First-principles data

| Crystal | Symmetry | System | Functional | Remark | Result |
|---|---|---|---|---|---|
| reaction Cu(hfac)(vtms)(g) + 3 Al(CH3)3(g) → CuAl2(s) + Al(hfac)(CH3)2(g) + vtms(g) + 7/8 CH3CCH(g) + 35/8 CH4(g) | - | hfac: hexafluoroacetylacetonate, vtms: vinyltrimethylsilane, SiC5H12 | rev-vdW-DF2 | this method missed its lab check, putting depositions too far uphill | ΔE<sub>rxn</sub> (electronic) -2.91 eV; reaction free energy at 200 °C with each gas at 1 bar -4.29 eV; reaction free energy at 300 °C with each gas at 1 bar -4.58 eV; reaction free energy at 400 °C with each gas at 1 bar -4.86 eV |
| amorphous InGaZnO4 (cooled at 3 K/ps) | - | Ga atom (bonded to 4 O at 1.86 to 1.97 Å), defect-free, quenched sample 5 | HSE06 on r2SCAN geometries | such values missed their lab check; a learned potential made the glass; the sign means little, as η is near 1 | C_Q (e²qQ/h) of ⁷¹Ga -28.4 MHz |
| interstitial oxygen impurity at the Σ17 asymmetric grain boundary (1 -5 5)/(-7 -1 1) in body-centred cubic molybdenum, misorientation angle 61.9° | - | number 51 of 60 candidate sites, most stable first, ranked by a machine-learned force field, solute areal density 0.71 nm⁻² | LAK + Landauer transport | the same calculation in r2SCAN missed its lab check on pure metals' clean boundaries | change in specific resistance relative to the clean grain boundary -0.027 fΩ m²; RA product 0.998 fΩ m²; electron reflection coefficient R (mean), (1 -5 5) side incidence 52.4 %; electron reflection coefficient R (mean), (-7 -1 1) side incidence 55.1 %; areal Landauer conductance 0.5386 ×10¹⁵ S/m² |
| TlCu<sub>2</sub>Te<sub>2</sub> | I4/mmm | r2SCAN-relaxed structure | r2SCAN+SOC | - | ρ₀λ product along a (constant mean free path approximation) 18.9 ×10⁻¹⁶ Ω m²; product of bulk resistivity and electron mean free path for current along c, with constant mean free path 103 ×10⁻¹⁶ Ω m²; ρ·λ (constant-MFP model, with ρ taken as 3/Tr σ) 25.9 ×10⁻¹⁶ Ω m² |